Calculated properties

We ran HSE06 on the (110) face of Ag2 Al8 Cu3 (Cmmm) (20.5 Å thick film) (remark: doubtful) and found that its work function φ is 4.4 eV.
We ran MACE-MPA-0 (machine-learned potential) on Zn at the Ga position (Zn(Ga)) in Ga2 Se5 (I4/m) (substitution level 1/8) and found that its ΔE_sub is 0.3 eV.
We ran r2SCAN on Co1 Cu3 Sn6 (P3m1) and found that its ρ is 8.001 g/cm3, its nearest-neighbor distance averaged over all atoms is 2.610 angstrom, its a is 4.284 angstrom, its lattice constant c is 12.56 angstrom, its average bond length from Cu to its 8 closest atoms is 2.725 angstrom and its average bond length from Co to its 8 closest atoms is 2.633 angstrom.
We ran r²SCAN+rVV10 on Mo2 Nb2 Ta1 W6 (Cm) (remark: doubtful: it includes the strain energy of another functional's geometry) and found that its enthalpy of mixing ΔH_mix from the C2/m end members TaNb2W8 and TaNb2Mo8 is -2.740 meV/atom.